DFT results

orthorhombic AgHg2BS4 (0 1 0) (Pmn21) (terminated by 2 S over 2 Hg, from the bulk band edges) was studied in r²SCAN, where its electron affinity (EA) equals 4.97 eV.
triclinic C16H26Cu2N4O12 (1 0 -1) (P-1) (terminated by H (out of CH3O2) over H (out of H2O), CH (out of CH2O), H, C, H, 2 H, H, O, HO (out of CH2O), C, HO (out of H2O), C3N, CH2O2 (out of CH3O2) and O, from the bulk band edges) was studied in HSE06, where its electron affinity (EA) equals 2.78 eV.
rhombohedral ordered Cd0.5Zn0.5Se0.5S0.5 (10-14) (R3m) (terminated by Cd over S, from the bulk band edges) was studied in r²SCAN, where its electron affinity (EA) equals 3.84 eV.
The (110) surface of AgCuIn2Te4 (I-4) (ending in CuInTe2 over Te, from the bulk band edges) was studied in r2SCAN+rVV10, where its electron affinity (EA) equals 4.54 eV.
Within HSE06, orthorhombic ErPS (1 0 0) (Pnma) (terminated by P over ErS, from the bulk band edges) (remark: 4f levels left out) is found to have an electron affinity (EA) of 3.96 eV.
Within HSE06, tetragonal MnAlSi (1 0 1) (I4mm) (terminated by half a plane of Si over Al, from the bulk band edges) is found to have an electron affinity (EA) of 2.72 eV.
Within r2SCAN+rVV10, tetragonal Cu3In3SiSe8 (1 1 0) (P-4) (terminated by 2 Se over CuInSi, from the bulk band edges) is found to have an electron affinity (EA) of 4.64 eV.
Within HSE06, orthorhombic PtSnS (1 2 0) (Pca21) (terminated by Pt over Sn2S2, from the bulk band edges) is found to have an electron affinity (EA) of 4.41 eV.
monoclinic CaBiO2F (1 0 0) (P21/m) (terminated by F over CaBi, from the bulk band edges) was studied in HSE06, where its electron affinity (EA) equals 2.80 eV.
Within HSE06, monoclinic SnSi2O6 (1 0 0) (C2/c) (terminated by O over Sn, from the bulk band edges) is found to have an electron affinity (EA) of 4.18 eV.
Within r²SCAN, the (110) surface of CaAl4O7 (C2/c) (ending in half a plane of O over Al and CaO2, from the bulk band edges) is found to have an electron affinity (EA) of 1.61 eV.
Within r2SCAN+U, the (10-12) surface of BaSrMn2O6 (P63/mmc) (ending in half a plane of O over Mn, from the bulk band edges) is found to have an electron affinity (EA) of 3.90 eV.